- gallium nitride, Sc(Ga)–V(Ga) pair, overall spin moment 2 μB when the defect charge is +1, 3 μB when it is 0: HSE06 (remark: may be a broken-symmetry spin state; the spin is unsure; the pair isn't bound at some charges; such energies were too low in their lab check) vertical PL energy, conduction band electron captured by the defect at q = +1 2.26 eV, vertical absorption energy for exciting an electron from the defect at charge 0 to the conduction band 3.13 eV, classical (Franck-Condon) emission energy for radiative hole capture at charge 0 0.08 eV, Franck-Condon photoionization energy for hole release from charge +1 0.95 eV
- alpha-quartz SiO2 (P3221), Ir on Si's site, net spin 2 μB at charge +1 and 3 μB at charge 0, in a metastable form at charge +1: HISS (remark: such values missed their lab check) vertical PL energy, conduction band electron captured by the defect at q = +1 5.51 eV, vertical absorption energy for exciting an electron from the defect at charge 0 to the conduction band 8.15 eV, classical (Franck-Condon) emission energy for radiative hole capture at charge 0 0.82 eV, Franck-Condon photoionization energy for hole release from charge +1 3.46 eV